| compound | space group | functional | result |
|---|---|---|---|
| hafnium titanium rhodium arsenide Hf<sub>3</sub>TiRh<sub>4</sub>As<sub>4</sub> | P-43m, #215 | GGA-PBEsol | bulk modulus B 168 GPa |
| SnGeS<sub>4</sub> | I-4, #82 | PET-OMAD-S (machine-learned potential) | G<sub>Hill</sub> 9.86 GPa; Hill-averaged Young's modulus 24.49 GPa; c<sub>11</sub> 29.59 GPa; c<sub>12</sub> -0.16 GPa; c<sub>13</sub> 18.09 GPa; c<sub>33</sub> 31.61 GPa |